{"compound": "Na4SrTe2F2", "space_group": "P4/mmm", "system": "at 4 GPa", "method": "r2SCAN+D3(BJ)", "volume [Å3/atom]": 23.6}
{"compound": "PbPd2", "space_group": "P63/mmc", "system": "under biaxial strain of -2% in the (0001) plane", "method": "DFT-PBEsol", "volume [Å3/atom]": 17.1}
{"compound": "DyInSe2", "space_group": "R-3m", "method": "DFT-r2SCAN", "volume [Å3/atom]": 28.3}
{"compound": "WBa2O5", "space_group": "Pnma", "system": "under biaxial strain of +1% in the (001) plane", "method": "PET-OMAD-S (machine-learned potential)", "volume [Å3/atom]": 15.3}